Simulation summary

Formula & Space group & System & Theory & Remark & Result \\
\hline
Ta3TiC3Si & Cm & neutral C vacancy (next to 4 Ta and 1 Ti), 24-atom cell & DFT (PBEsol) & - & mean radial displacement of the defect's first coordination shell (positive outward) 0.027 Å; max. displacement of host atoms 0.106 Å \\
trigonal Ta$_2$MoSi$_2$C$_5$ & P3m1 & neutral C-on-Mo antisite, 40-atom cell & r2SCAN meta-GGA & - & mean radial displacement of the defect's first coordination shell (positive outward) -0.418 Å; max. displacement of host atoms 0.585 Å \\
Sr2AuIn6 & P-3 & neutral Sr vacancy, 27-atom cell & r2SCAN meta-GGA & - & mean radial displacement of the defect's first coordination shell (positive outward) -0.031 Å; max. displacement of host atoms 0.281 Å \\
tetragonal NiAg$_2$Zn$_5$ & I4/mmm & neutral Zn vacancy (12-fold site), 32-atom cell & r2SCAN meta-GGA & - & mean radial displacement of the defect's first coordination shell (positive outward) -0.099 Å; max. displacement of host atoms 0.263 Å \\
rhombohedral Al$_7$As$_6$Sb & R3m & neutral As vacancy (site 6 of 6), 42-atom cell & r2SCAN meta-GGA & - & mean radial displacement of the defect's first coordination shell (positive outward) -0.448 Å; max. displacement of host atoms 1.252 Å \\
tetragonal Ge$_5$Si$_3$ & P-4m2 & neutral Si-on-Ge antisite (site 1 of 3), 32-atom cell & r2SCAN meta-GGA & - & mean radial displacement of the defect's first coordination shell (positive outward) -0.036 Å; max. displacement of host atoms 0.037 Å \\
tetragonal UBiTe & P4/nmm & neutral Te vacancy, 24-atom cell & DFT (PBEsol) & - & mean radial displacement of the defect's first coordination shell (positive outward) 0.052 Å; max. displacement of host atoms 0.066 Å \\
rhombohedral LiLa$_2$FeO$_6$ & R-3 & neutral Fe vacancy, 40-atom cell & r2SCAN meta-GGA & not the ground state & mean radial displacement of the defect's first coordination shell (positive outward) 0.032 Å; max. displacement of host atoms 0.099 Å \\
hexagonal ScAuGa & P-6m2 & neutral Au-on-Ga antisite, 36-atom cell & r2SCAN meta-GGA & - & mean radial displacement of the defect's first coordination shell (positive outward) 0.047 Å; max. displacement of host atoms 0.492 Å \\
tetragonal CrAu$_{12}$Ag$_3$ & P4/mmm & neutral Ag vacancy (site 1 of 2), 32-atom cell & DFT (PBEsol) & - & mean radial displacement of the defect's first coordination shell (positive outward) -0.045 Å; max. displacement of host atoms 0.070 Å \\
monoclinic Cu$_2$CdSnS$_3$Se & Cm & neutral S-on-Se antisite, 32-atom cell & r2SCAN meta-GGA & - & mean radial displacement of the defect's first coordination shell (positive outward) -0.105 Å; max. displacement of host atoms 0.148 Å \\
hexagonal YAgAl & P-6m2 & neutral Y-on-Ag antisite, 36-atom cell & r2SCAN meta-GGA & doubtful: the result may have an error that comes from the set-up or the analysis & mean radial displacement of the defect's first coordination shell (positive outward) -0.040 Å \\